Simulation summary

diamond cubic silicon, Au_Si-Liᵢ complex, charge -1, spin 1/2, about C1 symmetry, nucleus: Si with 4 Si at 2.33 to 2.36 Å, 5.92 Å from the atom with the most spin; PBEsol on HSE06 geometries (remark: the isotropic part lacks core polarization); isotropic ²⁹Si hyperfine parameter A_iso: -15.8 MHz; b(²⁹Si) (A∥ = a + 2b): -3.22 MHz
titanium diffusion in bulk face-centered cubic rhodium; r2SCAN (remark: this method missed its lab check); energy of substitutional Ti above the most favourable Ti configuration there: 0.00 eV; relative stability of the Ti_Rh–V_Rh pair (energy above the most stable Ti state there): 1.72 eV
breaking of the Si-N bond in a cluster model of SiCN, Si(OH)₃-NHSi(CH₃)₃, by HF with H₃O⁺ participation in the aqueous phase, microsolvated by 3 additional H2O, c(preassociated etchant) = 1 mol/L, associative path; ωB97M-V/SMD//B3LYP-D4 (remark: this method missed its lab check); electronic energy of the entrance-channel complex relative to the separated-reactant asymptote: -85.3 kJ mol⁻¹; TS1 electronic energy relative to the free reactants (Si-F bond forms): -65.8 kJ mol⁻¹; E_elec rel. to isolated reactants (INT, adduct): -124.7 kJ mol⁻¹; electronic energy change from the isolated reactants to transition state 2 (Si-N bond dissociation): -89.0 kJ mol⁻¹; electronic energy ΔE of the product complex referenced to the free reactants: -171.0 kJ mol⁻¹
titanium nitride (TiN) [Fm3̄m, no. 225], point defect Y_Ti; r2SCAN; QTAIM atomic charge q(Y): 1.81 e; μ(Y): 0 μ_B; shortest Y-N interatomic distance: 2.24 angstrom
(111) face of Ge with one Ge–H bond per top-layer atom, ordered monolayer of the alkyne C20H38 (Ge-H* + R-C≡CH → Ge-CH=CHR*, R = octadecyl), molecular coverage 4.81 nm⁻², 2 per periodic cell; BEEF-vdW on rev-vdW-DF2 geometries (remark: not checked against measurements); ΔE_rxn per molecule (vs uncoated surface + gas, negative if favourable): -2.94 eV
adsorbate-free Pt (111) facet, Cl atom (bonded to 3 Pt of the surface) of the adsorbed product of the step TiCl4 → TiCl3* + Cl*, adsorbate coverage of 0.94 per nm²; r²SCAN+rVV10 (remark: the program warned about the relaxation's electronic state; the product may have lower forms); shortest Cl–Pt_surf bond distance: 2.45 angstrom; longest adsorbate–surface Cl–Pt bond: 2.48 angstrom; vertical distance above the highest heavy atom of the adsorbate-free surface: 1.8 angstrom
SiC [F-43m], B on C's site at the Si core of the 90° Shockley partial, Burgers vector 1/6⟨112⟩, line along ⟨110⟩, glide plane (111), core structure: glide set, with the double-period reconstruction, one defect per 12.3 Å of line; HSE06 on r²SCAN geometries (remark: the same calculation in r2SCAN missed its lab check in Si); segregation energy to the dislocation with EF at VBM + 0.64 eV, sign chosen so that positive means attraction: 2.70 eV; segregation energy to the dislocation with EF at VBM + 2.23 eV, sign chosen so that positive means attraction: 1.05 eV
titanium disilicide (TiSi₂) [Fddd, no. 70], migration of the vanadium interstitial, axes labelled in order of increasing length, a to c; r2SCAN (remark: not checked against measurements); activation energy for migration in three dimensions: 0.67 eV; highest saddle-point energy along the V diffusion path relative to bulk V: 3.11 eV
surface reaction CH₂CC(O)O(ads) + O(ads) → CHCC(O)O(ads) + OH(ads) on Ir(100); rev-vdW-DF2 (remark: not checked against measurements); energy of reaction with all species adsorbed separately: -0.21 eV
h-boron nitride [P6₃/mmc, no. 194], Si_B-Si_B complex, at the measured lattice, charge 0, atom: Si with 4 N at 1.64 to 1.95 Å, part of the defect; r²SCAN ΔSCF (remark: such values missed their lab check; the frozen core may make Si's shifts 10 to 20% too large); Si 2p core-level binding energy shift relative to substitutional Si on the B site in charge state +1: -0.78 eV; initial-state Si 2p binding-energy shift with respect to the Si_B defect with charge +1: -0.73 eV; core-hole screening contribution to the Si 2p binding-energy shift with respect to substitutional Si_B with charge +1: -0.05 eV
amorphous In-Ga-Zn oxide (In:Ga:Zn = 10:1:1), O atom (neighbours In at 2.05 Å (which has 4 O), Zn at 2.08 Å (5 O), In at 2.20 Å (6 O), In at 2.26 Å (6 O); 1.77 Å from the defect) at an O vacancy (charge +2; the missing O was bonded to 4 In; nearest metals In at 2.0 Å, In at 2.2 Å, In at 2.3 Å, In at 2.3 Å and Ga at 3.4 Å); LAK on r²SCAN geometries (remark: such values missed their lab check; a learned potential made the glass); electric quadrupole coupling constant C_Q of the O-17 nucleus: -2.34 MHz; EFG asymmetry parameter η: 0.72
the aqueous cleavage of the Nb-N bond of NbO(OH)2-NHNbO(OH)2 (a cluster model of the oxidised surface of a nitride of Nb) by HF, 3 further explicit waters, etchant at 1 mol/L, a path on which the metal first binds the new group; r²SCAN-D4/SMD//B3LYP-D4 (remark: this method missed its lab check; in ωB97M-V/SMD it lies below a neighboring minimum, so is no barrier from that side; includes the metal's uptake of water; the metal may hold too few waters; forms with a further bridge, which can be much lower, were left out); ΔG of TS2 vs. separated reactants (H transfer, 25 °C): -69.4 kJ mol⁻¹